DFT results

Zn(Mg) (10-fold site) in Mg12Sc [#139] (8.33% Zn doping) was studied in r2SCAN, where its DOS within ~0.4 eV of E_F equals 0.419 states/eV per atom.